At the vdW-DF-C09 level, a Sn substitutional on In in Au3 In3 Sb1 (R-3) (1 in 12) (remark: doubtful: it includes the strain energy of another functional's geometry) shows a substitution energy of 0.1 eV.
According to HSE, a K substitutional on Hf in Hf1 Si1 W1 (Pnma) (1 in 8) has a substitution energy of 5.9 eV.
According to PET-MAD-S 1.6 (machine-learned potential), a Hf substitutional on Zr in Au1 B2 Zr2 (Cmmm) (1 in 12) has a substitution energy of 0.1 eV.
At the HSE level, a Co substitutional on Ni in Fe2 Hf3 Ni1 (P4/mmm) (1 in 4) shows a substitution energy of 0.4 eV.